{"formula": "reaction AlH2(acac)* → AlH2* + acac* on Ni2Al3(10-11)", "case": "acac: acetylacetonate", "xc": "non-spin-polarized r²SCAN+rVV10//rev-vdW-DF2 in VASP", "remark": "the same calculation in rev-vdW-DF2 missed its lab check; these minima needn't be the lowest", "intrinsic forward barrier from the minimum immediately before the transition state [eV]": 0.439, "barrier of the reverse reaction from the nearest minimum on the product side of the transition state [eV]": 0.067}